Formula & Space group & System & Theory & Ionization energy [eV] \\
\hline
PtSe2 & Pbca & (001) surface, ending in Se over Pt, from the bulk band edges & HSE & 5.48 \\